## La-doped m-ZrO2 (P21/c), 6.25 cat% La, with 1.56% compensating O vacancies, coherent with the (001) plane of the polar phase at +1% biaxial strain, in its own most stable orientation, one SQS supercell (Zr30La2O63)
DFT (LDA) results
remark: not checked against measurements
energy relative to the polar Pca21 film: -16.7 meV per formula unit

## bixbyite In2O3 in Ia-3, Ga on In's site next to Ga on In's site, in its lowest form at each charge
DFT-r2SCAN results
remark: not checked against measurements
relaxation volume (charge +1, Fermi level at the valence band top): -14.5 Å³
relaxation volume (charge +1, Fermi level at the conduction band bottom): -9.1 Å³

## shorted capacitor of polar (Pca21) Hf0.5Zr0.5O2 (001) on Ti-ended TiN(111) and under Ta(110), 8 cation planes thick, ordered alloy, rock-salt TiN and bcc Ta strained to fit the film, abrupt single-domain model, polarization counted from cubic fluorite, at the top electrode
LDA on r²SCAN+rVV10 geometries results
remark: the same calculation in r2SCAN+rVV10 missed its lab check; includes any change in the interface's bonding
change in the electron barrier on polarization switching (pointing away from the electrode minus toward it): -0.57 eV

## wurtzite AlN with Mg on 8.33% of the cation sites and V on 4.17% of the cation sites, stress-free, one quasi-random Al42Mg4V2N48 cell, uniform polarization reversal through the layered hexagonal structure
r²SCAN+rVV10 results
remark: not checked against measurements
switching barrier: 176.9 meV per formula unit
energy of the reversed state relative to the start, with the dopants left in place: 4.6 meV per formula unit
spontaneous polarization (half the charge switched along c): 131.6 μC/cm²

## amorphous mixed oxide of indium, gallium and zinc in the atomic proportions 1:3:6, Zn atom (bonded to 4 O; 3.65 Å from the defect) at an O vacancy holding one H (charge +1; as H on metal; the missing O was bonded to 4 Zn; nearest metals Zn at 1.8 Å, Zn at 2.1 Å, Zn at 2.7 Å, Zn at 2.8 Å and Ga at 3.5 Å)
HSE06 on r²SCAN geometries results
remark: such values missed their lab check; a learned potential made the glass
quadrupole coupling C_Q of ⁶⁷Zn: 25.9 MHz

## Pca2_1 ZrO2:Mg with 3.12% Mg on the cation sublattice and 1.56% compensating plus 1.56% uncompensated V_O on the O sublattice, stress-free, one SQS (Zr31MgO62), homogeneous switching, polar layers become spacers and spacers become polar
DFT-r2SCAN results
remark: not checked against measurements
switching barrier: 38.5 meV per formula unit
energy of the reversed state relative to the start, with the dopants left in place: 24.3 meV per formula unit
spontaneous polarization (half the charge switched along c): 47.7 μC/cm²

## Si-Ge bond breaking by F⁻(aq) in SiGe modeled as a SiH2F-GeH3 cluster, microsolvated by 3 extra waters, 1 mol/L etchant, associative route
ωB97M-V/C-PCM//B3LYP-D4 results
remark: this method missed its lab check; ωB97M-V's barriers for Ge and SiGe are far above those from measured etch rates
Gibbs energy barrier at 25 °C (largest rise from the reactants or any minimum reached first): 37.4 kJ/mol
log10 of the Eyring rate per bond in s⁻¹ (25 °C, 1 mol/L of etchant): 6.2

## O-site vacancy in amorphous quaternary In–Ga–Sn–O, In:Ga:Sn = 4:1:1, averaged over 3 sites, each O site surrounded by 2 In + 1 Sn, Fermi level at the conduction band minimum, referenced to ½O2
DFT-HSE06 results
remark: a learned potential made the glass; not checked against measurements; some of its traps are shallow in r2SCAN, and may ionise in a larger cell
formation energy (charge 0): 2.94 eV

## interstitial H near the interface of Si3N4 on the polar faces of Al0.25Ga0.75N, 2.0 Å into the amorphous Si3N4 from interface 2, the N face, (000-1), of Al0.25Ga0.75N against Si3N4, bonded to 1 N at charge +1, bonded to 1 N at charge -1, Fermi level at the VBM of Al0.25Ga0.75N, against H2 molecules
DFT-r2SCAN results
remark: one site in one model; includes a wider rearrangement of the stack; the defect moves or rebonds away from this site; the H stays a proton, with its electrons on the stack's own atoms; not converged with the cell's size; not checked against measurements
formation energy (charge -1): 0.79 eV

## one Mo atom filling a single Si vacancy 3.3 Å beneath the Ni/Si-terminated (010) facet of NiSi, b < a < c setting
RPBE on rescaled rev-vdW-DF2 geometries results
remark: the same calculation in rev-vdW-DF2 missed its lab check on pure metals
substitution energy (Mo taken from solid Mo, Si returned to solid Si): 1.89 eV
segregation energy (from the like site 5.0 Å deep, negative if this site is favored): -0.92 eV

## CO adsorbed on fluorinated hexagonal La2O3(0001), with 15.0 F per nm², coverage 0.83 per nm², intact
r²SCAN+rVV10 results
remark: one of several forms of this termination; the surface is metastable, as it has a lower form
net Bader charge on the adsorbate: 0.03 e
vacuum level shift on adsorption: -0.24 eV

## HfO2 in Pca21, no. 29, Si–C complex (Si(Hf)–C(O)), defect charge +1, S = 1/2, O position (4 × Hf, d_avg = 2.18 Å), ~C1 point symmetry
DFT-HSE06 results
remark: the electron may be partly the host's own
net spin on all the C atoms: 0.72 electrons
net spin on all the Hf atoms: 0.04 electrons
net spin on all the O atoms: 0.21 electrons
net spin on all the Si atoms: 0.02 electrons

## a free-standing (001) film of 6 cation layers cut from polar orthorhombic (Pca21) Hf0.5Zr0.5O2, polar axis c, Hf and Zr in alternate planes, 1×2 cell, with 2 × (OH⁻ added on the positive face and H⁺ added on the negative face), doped with 2 Sc for Hf and 1 O vacancy per 53 Å² cell, dopants in the middle layers
r²SCAN on r²SCAN+rVV10 geometries results
remark: not checked against measurements; includes a rearrangement of a face
solution energy (taking up bixbyite Sc2O3 and giving off monoclinic HfO2): 0.130 eV per Sc

## 0.25 ML O(hcp)/Ru(0001)-(2×2), C atom (in C6H8Ru; bonded to H, 2 C and Ru; one of 4 alike) of reacted (benzene)(1,3-cyclohexadiene)ruthenium (split into C6H8Ru (on O and Ru) and C6H6 (with no bond to the surface)), surface coverage 0.99 nm⁻²
r²SCAN ΔSCF on r²SCAN+rVV10 geometries results
remark: not checked against measurements; other products may be lower
core-level C 1s binding-energy shift (relative to C bonded to H, 2 C and Ru in gaseous Ru(C6H6)(chd), a mean over 4 such atoms, after adding the adsorbate-free surface's work function): -0.22 eV
initial-state part of the C 1s shift (relative to C bonded to H, 2 C and Ru in gaseous Ru(C6H6)(chd), a mean over 4 such atoms, after adding the adsorbate-free surface's work function): 1.94 eV
final-state (screening) part of the C 1s shift (relative to C bonded to H, 2 C and Ru in gaseous Ru(C6H6)(chd), a mean over 4 such atoms, after adding the adsorbate-free surface's work function): -2.16 eV

## amorphous sp²-bonded BN, reaction B-N + HBr → B-Br + H-N of one molecule with one B-N bond, at one 1.44 Å bond picked as typical, with the attacked B bonded to 3 N, and the leaving N to 3 B at angles of 110° and 119° to the bond
PBE0-D3(BJ) on r²SCAN+rVV10 geometries results
remark: the glass is a bond-switching model; the highest of 3 saddles
calculated gap of the cell at Γ (at the transition state): 4.09 eV

## V_O defect in the vicinity of the polar-face 4H-SiC/nitrided SiO2 interface, 5.6 Å into the amorphous SiO2 from interface 1, the Si face, (0001), of 4H-SiC against nitrided SiO2, total charge 0, reaction: Si-Si + HF → Si-F + H-Si
DFT-r2SCAN results
remark: one path at one site in one model; may include a change elsewhere in the stack; not checked against measurements
reaction energy (final less initial state): -2.67 eV

## 4H-SiC in P63mc, no. 186, vanadium on the C site, 4H phase, k site of the C sublattice, charge state 0, spin moment 3 μB, V relaxed off-center as in a vacancy–interstitial complex
r²SCAN + T-matrix results
remark: not checked against measurements; leaves out scattering by the defect's spin or reorientation
lowest resonant phonon-scattering frequency (sharp or broad, from the scattering phase shifts): 5.7 THz

## amorphous mixed oxide of indium, gallium and zinc in the atomic proportions 5:1:3, O atom (bonded to 3 In; 3.80 Å from the defect) at an O vacancy with one H 3.0 Å away (charge -1; as H on metal; the missing O was bonded to 1 Ga and 2 Zn; the metals nearest to the vacant site are Ga at 1.6 Å, Zn at 1.7 Å, Zn at 2.0 Å, Zn at 3.0 Å and Zn at 3.2 Å)
HSE06 on r²SCAN geometries results
remark: such values missed their lab check; a learned potential made the glass; it may ionize in a larger cell; metals trap two of the electrons, and in HSE06 such forms are almost never as stable as charge +1
quadrupole coupling C_Q of ¹⁷O: 5.23 MHz

## H_i in a-In-Ga-Zn-O (In:Ga:Zn = 2:3:1), simulation cell of 174 atoms, sample ID 6
HISS + transition-state theory with r²SCAN prefactors results
remark: a learned potential made the glass; the activation energy is too high, to judge by measurements
log10 of the defect's diffusivity in cm²/s (at 100 °C, Fermi level at the conduction band minimum, with trapping at charge -1): -23.2
log10 of the defect's diffusivity in cm²/s (at 200 °C, Fermi level at the conduction band minimum, with trapping at charge -1): -18.7
log10 of the defect's diffusivity in cm²/s (at 300 °C, Fermi level at the conduction band minimum, with trapping at charge -1): -15.7
log10 of the defect's diffusivity in cm²/s (at 400 °C, Fermi level at the conduction band minimum, with trapping at charge -1): -13.6

## In-Ga-O in the amorphous phase (In:Ga at. ratio 1:5), Ga atom (bonded to 4 O; to 5 O without the defect; 2.95 Å from the defect) at an O vacancy with two H 4.2 and 7.2 Å away (charge +2; as one H on metal and a hydroxyl; the missing O was bonded to 3 Ga; the metals nearest to the vacant site are Ga at 1.9 Å, Ga at 2.2 Å, Ga at 2.3 Å, Ga at 3.0 Å and Ga at 3.0 Å)
HSE06 on r²SCAN geometries results
remark: such values missed their lab check; a learned potential made the glass
quadrupole coupling C_Q of ⁷¹Ga: 23.5 MHz

## bottom Pt(111) / wurtzite Al0.67Sc0.33N (0001) / top Au(111) capacitor at short circuit, 8 cation planes thick, ordered alloy with zigzag chains of the rarer cation, fcc Pt and fcc Au strained to fit the film, abrupt single-domain model, polarized away from the top interface, planes counted from the interface that the polarization points away from
r²SCAN+rVV10 results
remark: not checked against measurements
mean cation Bader charge in cation plane 7: 2.24 e
mean cation Bader charge in cation plane 8: 2.20 e

## gaseous ZnCl2(CO), name: carbonyldichlorozinc
binary-encounter-Bethe (BEB) theory on G0W0 levels//ωB97X-D3(BJ) results
remark: not checked against measurements
total electron-impact ionization cross section at 100 eV: 12.0 Å²
total electron-impact ionization cross section at 200 eV: 10.0 Å²
total electron-impact ionization cross section at 500 eV: 6.27 Å²
total electron-impact ionization cross section at 1000 eV: 3.95 Å²

## single V atom on S-deficient freestanding monolayer 1T-TiS2, one S atom removed from the top surface
r²SCAN+rVV10 results
remark: this method missed its lab check; a lower state that displaces an atom of the sheet isn't counted
binding energy (at its deepest site, against the free atom, positive if bound): 4.34 eV
energy relative to bulk V (at its deepest site): 0.57 eV
energy relative to an adatom on the pristine sheet (at its deepest site): 0.36 eV

## wurtzite AlN in P63mc, no. 186, S–Mg complex (S(N)–Mg(Al)), charge +1, spin 1/2, about Cs symmetry, nucleus: N with 4 Al at 1.86 to 1.90 Å, 2.96 Å from the atom with the most spin, mean of 2 alike
DFT-HSE06 results
principal ¹⁴N hyperfine value (smallest in size): -0.67 MHz
principal ¹⁴N hyperfine value (middle in size): -0.71 MHz
principal ¹⁴N hyperfine value (largest in size): 4.28 MHz
core-polarization part of the isotropic ¹⁴N hyperfine coupling: -1.49 MHz